Within r²SCAN, intermetallic Ti5VZn4 (#123) is found to have an average partial charge on titanium by Bader partitioning of 1.02 e, an average partial charge on vanadium by Bader partitioning of -0.67 e and an average partial charge on zinc by Bader partitioning of -1.10 e. lead bismuth neptunium oxide (PbBi2NpO8) (#65) was studied in r²SCAN, where its magnetic moment on the lead atom equals 0.05 μB and its magnetic moment on the neptunium atom equals 0.04 μB. Within r²SCAN+rVV10, BaSrTeSe (R3m) is found to have a shear modulus μ of 23.2 GPa, a Young's modulus E of 58.0 GPa, a Poisson's ratio of 0.25, a ρ of 4.91 g/cm^3, a K of 38.4 GPa and a universal anisotropy index A^U of 1.0. AlF3 (Im-3) was studied in r²SCAN, where its DOS effective mass m_d* of the conduction band equals 0.56 m₀, its effective density of states for electrons at T = 300 K equals 1e+19 per cm³, its energy of the next conduction band above the lowest one equals 4.68 eV, its hole effective mass m_p* equals 5.4 m₀, its hole DOS effective mass equals 11 m₀ and its effective density of states at the valence band edge at 300 K equals 9.3e+20 per cm³. Within r²SCAN, Ca2Pd6As2P3 (I4/mmm) is found to have a Re(ε) at 633 nm of 0.10 and an imaginary permittivity ε″ at 633 nm of 12. Within r²SCAN+rVV10, Y8SeS3 (#166) is found to have an Y 4d contribution to N(E_F) in states per eV per Y atom of 0.72, a Se 4p contribution to N(E_F) in states per eV per Se atom of 0.061 and a S 3p contribution to N(E_F) in states per eV per S atom of 0.056. Within r²SCAN, intermetallic LaAu2Al2 (#129) is found to have a spectral extent of optical hyperbolicity of 0.00 eV and an average interband contribution to Im(ε) in the 800–2500 nm range of 30. Within r²SCAN shifted to the HSE06 gap, sodium lead uranium sulfide (Na2PbUS4) (#10) is found to have a refractive index at 589 nm for light polarized almost perpendicular to the bc plane of 2.29, a n (λ = 589 nm, E at 7° to c) of 2.53 and a n (E ∥ b, λ = 589 nm) of 2.58. intermetallic Ta6Ru5Pd (#71) was studied in r²SCAN, where its imaginary part of the interband dielectric function at 3 eV equals 23 and its imaginary part of the interband dielectric function at 5 eV equals 14. Sr5As3F (#140) was studied in r²SCAN+rVV10 shifted to the HSE06 gap, where its refractive index at 589 nm (E ⊥ c) equals 3.31 and its n (E ∥ c, λ = 589 nm) equals 3.37. Within r²SCAN, LiAc4RhO8 (Cmmm) is found to have a minimum Rh–O interatomic distance of 1.98 Å, a minimum Li–O interatomic distance of 2.17 Å and a minimum Ac–O interatomic distance of 2.47 Å. C14H12CoN4O5 (#12) was studied in r²SCAN+rVV10, where its intralayer hole effective mass equals 8.4 m₀, its hole DOS effective mass equals 6.9 m₀, its effective density of states at the valence band edge at 300 K equals 4.5e+20 per cm³, its spacing between the uppermost valence band and the next one of like spin equals 0.11 eV and its energy spacing ΔE between the α- and β-spin valence-band tops equals 0.35 eV.